Calculated properties

r2SCAN+rVV10 gives SmKGeSe₄ [P2₁, No. 4] a bulk modulus K of 26 GPa.

r²SCAN gives Nb₂MgO₆ [P2₁/c, No. 14] a bulk modulus K of 155 GPa.

r2SCAN+rVV10 gives Sn₃In₈ReMg₄As₁₆ [I4̄m2, No. 119] a bulk modulus K of 59 GPa.

r2SCAN+D4 predicts that monoclinic NbTe₂ has a bulk modulus K of 38 GPa.

r²SCAN predicts that Ba₅O₄ [I4/m, No. 87] has a bulk modulus K of 50 GPa.

r2SCAN+rVV10 predicts that (NO2)8Ir(AsF6)7F6 [P-1] has a bulk modulus K of 21 GPa.

r2SCAN+rVV10 predicts that CaAl2Sb2O7 [R32] has a bulk modulus K of 71 GPa.

r²SCAN gives ZnY₂Te [Cmcm, No. 63] a bulk modulus K of 62 GPa.

r²SCAN predicts that Cu₄Y₃Ge₄ [Immm, No. 71] has a bulk modulus K of 106 GPa.

r2SCAN+rVV10 gives In₃AsP₂ [Cc, No. 9] a bulk modulus K of 67 GPa.

r2SCAN+rVV10 predicts that BiY₄Se₂ [Cmcm, No. 63] has a bulk modulus K of 73 GPa.

r²SCAN predicts that IrMnZr [Imma, No. 74] has a bulk modulus K of 181 GPa.

r2SCAN+rVV10 gives In2Bi [P63/mmc] a bulk modulus K of 45 GPa.

r²SCAN gives Nb₆GeSb [Pm3̄, No. 200] a bulk modulus K of 182 GPa.

r2SCAN+rVV10 predicts that YAgW2O8 [C2/m] has a bulk modulus K of 121 GPa.

r2SCAN+U gives PbNiO3 [R3c] a bulk modulus K of 151 GPa.

r²SCAN predicts that Fe2Co4GaSi [P4/mmm] has a bulk modulus K of 215 GPa.

r²SCAN gives WZn₇Cd₂₄O₃₂ [Cm, No. 8] a bulk modulus K of 92 GPa.

r²SCAN gives ZrPtZn [Cmcm] a bulk modulus K of 162 GPa.

r²SCAN gives Bi₂BeHf₆ [P6̄2m, No. 189] a bulk modulus K of 114 GPa.

r²SCAN predicts that Ni₉Sc₂U [R3̄m, No. 166] has a bulk modulus K of 165 GPa.

r2SCAN+rVV10 predicts that Bi24PdAs7S48 [P1] has a bulk modulus K of 27 GPa.

r2SCAN+rVV10 predicts that Tl₂GeTe₅ [P4/mbm, No. 127] has a bulk modulus K of 26 GPa.

r2SCAN+rVV10 gives Ba4TiP4 [P-43n] a bulk modulus K of 45 GPa.